DFT results

1. Si, interstitial scandium atom, charge +2, spin 1/2, about C3v symmetry, nucleus: Sc with 10 Si at 2.49 to 2.83 Å, part of the defect and with the most spin: DD-PBE0 on HSE06 geometries (remark: transition-metal guests' couplings missed their lab check; the orbital term is left out, and may be large) scandium-45 isotropic hyperfine constant -14.9 MHz, axial anisotropic part b of the scandium-45 hyperfine tensor (A∥ = a + 2b) 11.2 MHz